{"compound": "V3WSi2C2", "space_group": "P3m1, No. 156", "system": "in the unit cell of V3WAl2C2", "method": "DFT-PBEsol", "electronic density of states near the Fermi level (within about 0.2 eV) [states/eV per atom]": 0.799}
{"compound": "AlBAsSb", "space_group": "Pmm2, No. 25", "system": "uniaxial strain ∥ [001]: +1.5%", "method": "DFT-r2SCAN", "electronic density of states near the Fermi level (within about 0.2 eV) [states/eV per atom]": 0.042, "strain energy per atom [meV per atom]": 1.934, "stress along the uniaxial loading direction (positive for tension) [GPa]": 1.994}
{"compound": "Ta2Co", "space_group": "I4/mcm, No. 140", "system": "(110) plane strained biaxially by +2%", "method": "vdW-DF-cx", "remark": "doubtful: the average over energy may be far from the value at the Fermi level itself, and can even change the other way", "electronic density of states near the Fermi level (within about 0.2 eV) [states/eV per atom]": 0.884}
{"compound": "TiNbN2", "space_group": "I4_1/amd, No. 141", "method": "DFT-r2SCAN", "electronic density of states near the Fermi level (within about 0.2 eV) [states/eV per atom]": 0.443}
{"compound": "A15 trimolybdenum silicide", "space_group": "Pm-3n, No. 223", "system": "in the unit cell of Ti3Si", "method": "DFT-r2SCAN", "electronic density of states near the Fermi level (within about 0.2 eV) [states/eV per atom]": 0.504}
{"compound": "HfW2S2Se4", "space_group": "P3m1, No. 156", "method": "SCAN+rVV10", "electronic density of states near the Fermi level (within about 0.2 eV) [states/eV per atom]": 0.293}
{"compound": "Si2CGe", "space_group": "Fmm2, No. 42", "system": "uniaxial strain ∥ [001]: -1.6%", "method": "DFT (LDA)", "electronic density of states near the Fermi level (within about 0.2 eV) [states/eV per atom]": 0.054}
{"compound": "V6CN2", "space_group": "P-31m", "system": "on the lattice of Ta6CN2", "method": "DFT-HSE06", "electronic density of states near the Fermi level (within about 0.2 eV) [states/eV per atom]": 0.598}
{"compound": "CoNiSi2", "space_group": "P4mm, No. 99", "system": "in the unit cell of PtNiSi2", "method": "DFT-HSE06", "electronic density of states near the Fermi level (within about 0.2 eV) [states/eV per atom]": 0.165, "spin polarization near E_F [%]": 70.53, "maximum site-projected spin moment [μB]": 1.457}
{"compound": "FeRh4Ge3", "space_group": "P4/mmm", "method": "DFT-HSE06", "electronic density of states near the Fermi level (within about 0.2 eV) [states/eV per atom]": 0.392, "spin polarization near E_F [%]": -12.81, "maximum site-projected spin moment [μB]": 3.580}
{"compound": "TiNbRu2", "space_group": "P4/mmm, No. 123", "system": "[100], [001] shear strain component = +1.2%", "method": "DFT-HSE06", "electronic density of states near the Fermi level (within about 0.2 eV) [states/eV per atom]": 0.533, "Fermi-surface average of v_F [10⁵ m/s]": 4.836, "strain energy per atom [meV per atom]": 0.677, "shear stress τ [GPa]": 1.206}
{"compound": "Heusler Co2MnGa", "space_group": "Fm-3m, No. 225", "method": "r2SCAN+SOC", "electronic density of states near the Fermi level (within about 0.2 eV) [states/eV per atom]": 0.672, "maximum site-projected spin moment [μB]": 3.038, "largest orbital moment magnitude on any atom [μB]": 0.012, "experimental value": "ordered moment = 3 μB (L21, for Mn)"}